Computed values

According to r²SCAN+rVV10 with HSE06 band edges, 1L-WSSe/1L-PtTeS (remark: unreliable, as it has next to no gap; this method failed a lab check: barrier for holes) has a hole barrier from the lower sheet into the upper of -1.034 eV.

According to r²SCAN+rVV10 with HSE06 band edges, 1L-SnS/1L-Sb₂Te₃ (remark: this method failed a lab check: barrier for holes) has a hole barrier from the lower sheet into the upper of 0.003 eV.

At the r²SCAN+rVV10 with HSE06 band edges level, 1L-GaGeTe/1L-PtSeS (remark: this method failed a lab check: barrier for holes) shows a hole barrier from the lower sheet into the upper of -1.258 eV.

According to r²SCAN+rVV10 with HSE06 band edges, 1L-MoSi₂N₄/1L-ZrSeS (remark: this method failed a lab check: barrier for holes) has a hole barrier from the lower sheet into the upper of -0.308 eV.

According to r²SCAN+rVV10 with HSE06 band edges, 1L-InSe/1L-GaSe (remark: this method failed a lab check: barrier for holes) has a hole barrier from the lower sheet into the upper of 0.106 eV.

At the r²SCAN+rVV10 with HSE06 band edges level, 1L-PtTeSe/1L-WTeS (remark: this method failed a lab check: barrier for holes) shows a hole barrier from the lower sheet into the upper of -0.368 eV.

At the r²SCAN+rVV10 with HSE06 band edges level, 1L-WSi₂N₄/1L-SnS₂ (remark: this method failed a lab check: barrier for holes) shows a hole barrier from the lower sheet into the upper of -1.687 eV.

According to r²SCAN+rVV10 with HSE06 band edges, 1L-WSi₂N₄/1L-GaSe (remark: this method failed a lab check: barrier for holes) has a hole barrier from the lower sheet into the upper of -0.625 eV.